1. reaction Al(C2H5)(EtCp)* → Al(EtCp)* + C2H5* on Al/Ir-terminated IrAl(110): harmonic transition-state theory on optB88-vdW//rev-vdW-DF2 (remark: the same calculation in rev-vdW-DF2 missed its lab check on barriers; an adsorbate's ring lies on the surface, and has nearly left its metal; a much lower path may exist; no saddle was found on the path) log10 of the forward rate constant in s⁻¹ (200 °C) 4.5, log10 of the forward rate constant in s⁻¹ (300 °C) 6.3, log10 of the forward rate constant in s⁻¹ (400 °C) 7.6
2. surface step Rh(acac)3* → Rh(acac)2* + acac* on a slab of Rh(111) carrying 1.3 preadsorbed acetylacetonate per nm², 1.57 nm² cell, acac: acetylacetonate: rev-vdW-DF2 (remark: DFT didn't follow the whole path; further bonds break past the saddle) Rh-O distance in the transition state (breaking bond) 3.12 Å, magnitude of the transition state's imaginary frequency (rigid slab) 376 cm-1, net Bader charge on the adsorbate in the transition state -0.93 e, zero-point correction to the forward barrier -0.05 eV
3. F_O in amorphous In-Ga-Zn-O (In:Ga:Zn = 1:3:6), oxygen position formerly bound to gallium (1.83 Å), zinc (2.04 Å) and indium (2.13 Å): HSE06 (remark: a learned potential made the glass; not checked against measurements; one site in one model) Fermi level, counted upwards from the conduction band minimum, at which the ion takes two electrons and parts into a neutral O vacancy and a distant ion (charge +1) 0.07 eV
4. HfO2 (Pca21), La on Hf's site next to Si on Hf's site, charge 0, spin 1/2, about C1 symmetry, nucleus: O with 1 O at 2.09 Å and 3 Hf at 2.14 to 2.23 Å, with the most spin: DD-PBE0 on HSE06 geometries (remark: a lower, rearranged state exists; the electron may be partly the host's own) isotropic ¹⁷O hyperfine coupling a -68.9 MHz, axial ¹⁷O hyperfine coupling b (A∥ = a + 2b) -99.3 MHz, quadrupole coupling eQVzz/h of ¹⁷O -10.1 MHz, net spin on the atom (in its Voronoi cell) 0.622 electrons
5. a single In adatom on Ag(111): r2SCAN+rVV10 (remark: this method missed its lab check on barriers) hopping diffusion barrier in the easiest direction 0.035 eV
6. gas-phase dissociative ionization e⁻ + CrCpF → CrCp + F⁺ + 2 e⁻: CCSD(T)//ωB97X-D3(BJ) (remark: not checked against measurements) thermochemical threshold energy at 0 K 23.16 eV
7. alpha-quartz GeO2 (P3121), Al on Ge's site, charge 0, spin 1/2, about C1 symmetry, nucleus: Ge with 4 O at 1.73 to 1.75 Å, 3.71 Å from the atom with the most spin: HSE06 (remark: HSE06, which gave the structure, may spread the hole too far; the isotropic part lacks core polarization) isotropic ⁷³Ge hyperfine coupling a 0.77 MHz, axial ⁷³Ge hyperfine coupling b (A∥ = a + 2b) -0.05 MHz
8. α-cristobalite SiO<sub>2</sub>(101) surface with 4.9 single silanol groups per nm², band of the bend of OH bonded to Si (mixed with the Si-O stretch of OH bonded to Si; motion of the slab's own bonds; 2 modes per cell) at the reacting site before the step O-HfBr3* + H → O-HfBr2* + HBr (earlier: HfBr4 binds at O-H and loses Br as HBr), cell area 1.6 nm²: rev-vdW-DF2 (remark: not checked against measurements; less sure, as it couples to atoms that were held) infrared intensity (per cell, field normal to the surface) 76 km/mol